We ran band alignment (HSE06, as a correction to r2SCAN) on the orthorhombic Tb(SeO3)Cl(0 1 0) surface (space group Pnma, #62) (remark: about 0.4 eV more on a face of like energy; 4f levels left out) and found that its hole barrier height Φh from cubic-phase SiC (HSE06) is 1.80 eV.